Computed values

BeZn2N2 (space group P6_3/mmc, No. 194)
functional: HSE06
volume: 10.0 Å³ per atom

RhReTi2 (space group Pm-3m, No. 221)
functional: r2SCAN
ratio of the density of states at the Fermi level to its mean on the emptier side: 0.31
mean density of states on the emptier side: 0.67 per eV per atom

zabuyelite (lithium carbonate) (space group C2/c, No. 15)
functional: DD-r²SCANH
excess of the least direct gap over the band gap by DD-r2SCANH: 0.13 eV

Be2Au2CuIr (space group P4/mmm, No. 123)
functional: r2SCAN
volume: 12.8 Å³ per atom

bismuth tellurobromide (BiTeBr) (space group P3m1, No. 156)
functional: r²SCAN+rVV10
density: 6.57 g/cm³
energy above competing phases: -38 meV/atom
cohesive energy: 2.73 eV/atom
experimental value: density = 6.65 g/cm³ (experimental density)

B2 MoW
functional: PBE
calculated band gap: 0.00 eV

K2NiF4-type RuBa2O4
functional: r2SCAN
remark: the magnetic order is undecided
net magnetic moment: 0.29 μB per atom

Ni11Ge2Te4 (space group P4mm, No. 99)
functional: r²SCAN+rVV10
volume: 15.0 Å³ per atom